formula & space group & case & measured & functional & remark & surface energy [J m⁻²] \\
\hline
AgCuAs2Te2(100) & Pmn21 & film 6.5 angstroms in thickness & - & PBE & - & 0.19 \\
TiTaGe2Si2(100) & C2 & film 4.2 angstroms in thickness & - & PET-MAD-S 1.6 (machine-learned potential) & - & 1.45 \\
Sc2AlN3(001) & Immm & film 4.6 angstroms in thickness & - & PET-OMat-S+D3(BJ) (machine-learned potential) & - & 3.36 \\
hexagonal close-packed Pd(0001) & - & film 6.8 angstroms in thickness & Pd (fcc, Fm-3m): mean surface energy 2.1 J/m² & optB86b-vdW & - & 1.67 \\
PtNiAl3 & P3m1 & (11-20) surface, 4.1 Å film & - & MACE-MPA-0 (machine-learned potential) & - & 1.38 \\
Al2PAs & Pmn21 & (110) surface, 6.8 Å film & - & PW91 & doubtful: it includes the strain energy of another functional's geometry & 0.69 \\
B2 RhAl & Pm-3m & (110) surface, 8.5 Å film & - & PET-OMAD-S (machine-learned potential) & - & 1.92 \\
Pt3Hg(111) & Pm-3m & film 9.2 angstroms in thickness & - & r²SCAN & - & 1.12 \\